DFT results

With rev-vdW-DF2, we obtain for C$_6$H$_6$ adlayer on Si-terminated C54-TiSi$_2$(111) (lateral cell area: 1.36 nm²) a work function for an areal density of 0.7 adsorbates per nm² of 4.44 eV, an average QTAIM (Bader) charge per adsorbate at 0.7 nm⁻² of 0.01 e, a work function for an areal density of 1.5 adsorbates per nm² of 4.39 eV, an average QTAIM (Bader) charge per adsorbate at 1.5 nm⁻² of -0.01 e, a work function for an areal density of 2.2 adsorbates per nm² of 4.33 eV and an average QTAIM (Bader) charge per adsorbate at 2.2 nm⁻² of -0.02 e.
Calculations on 1T-ZrS$_2$ monolayer, free-standing, with adjacent upper-face and lower-face S vacancies at minimum separation and one Li atom with rev-vdW-DF2 on r2SCAN+rVV10 geometries (remark: the same calculation in r2SCAN+rVV10 missed its lab check; the empty opening is metastable; a site away from the opening is lower) yield a binding energy at the most stable site, relative to the free atom (positive = bound) of 2.84 eV and an energy relative to an adatom on the pristine sheet at its deepest site of 0.18 eV.
With HSE06, we obtain for La$_{\mathrm{Al}}$ in alpha-Al$_2$O$_3$ (#167) (charge +2, spin 1, about C1 symmetry, nucleus: O with 3 Al at 1.88 to 2.00 Å and 1 O at 2.12 Å, with the most spin, mean of 2 alike) a smallest-magnitude principal value of the ¹⁷O hyperfine tensor of 16.4 MHz, an intermediate-magnitude principal value of the ¹⁷O hyperfine tensor of 16.5 MHz, a ¹⁷O HFC principal value A$_{ii}$ (greatest in magnitude) of -119 MHz and a core-polarisation term of the isotropic ¹⁷O HFCC of 38.0 MHz.
With HISS + one-dimensional multiphonon theory with HSE06 coupling, we obtain for interstitial N in InGaZnO4 (P2/m) (with its cations ordered, net spin 1 μB at charge +2 and 2 μB at charge +1, in a metastable form at charge +2) (remark: one charge is never the lowest (negative U); the carrier changes its orbital on the way; from an extrapolated curve; other routes probably dominate; such values missed their lab check badly, and real capture can be far faster) a hole trapping cross-section at room temperature, direct multiphonon mechanism, trap charge +1 before capture of 1.5e-21 cm².
With RPBE, we obtain for Li$_{\mathrm{Cu}}$ in Cu (#225) (remark: the same calculation in PBEsol missed its lab check) an isotropic elastic dipole (positive for lattice expansion) of 0.5 eV.
Calculations on the gas-phase dissociation Zn(NHMe)2⁺ → Zn(NHMe) + NHMe⁺ (rearranged) with ωB97M-V//ωB97X-D3(BJ) (remark: not checked against measurements) yield a dissociation energy (T = 0 K) of 1.28 eV.
With RPA@PBEsol//r2SCAN+rVV10, we obtain for HCl adsorbed on β-Si3N4(0001) with 6.0 F and 6.0 NH per nm² (coverage 0.67 per nm², intact) (remark: not checked against measurements) an E$_{ads}$ (negative for stable adsorption) of -0.17 eV.
With ωB97M-V//r2SCAN+rVV10, we obtain for the reaction Mo(CO)6 → Mo(CO)5* + CO at a full inhibitor layer of 1,2,4-triazole (bound by triazole + OH* → C2H2N3* + H2O; 3.4 per nm²), less one molecule per cell, on amorphous SiO$_2$ film surface with an areal OH density of 4.1/nm² (slab cell with a surface area of 1.45 nm²) (remark: not checked against measurements; one patch of a glass that a learned potential made; the slab has a lower form) an E$_{TS}$ relative to the separated reactants of 0.90 eV, a reaction barrier from the adsorbed state of 1.65 eV, an inhibitor-induced shift in transition-state energy (inhibited minus uninhibited surface, each at its best site) of 0.68 eV, an adsorbed-product state energy with respect to the isolated reactants of 0.42 eV and an E(separated products) − E(separated reactants) of 0.77 eV.